DFT results

We ran GGA-PBEsol on ZnIn2SnAs4 in I-42m, No. 121 and found that its bulk modulus is 58 GPa.

We ran SevenNet-0 (machine-learned potential) on SnCd3STe3 in P3m1, No. 156 (-1.6% (11-20) biaxial strain) and found that its volume is 34.8 Å³/atom.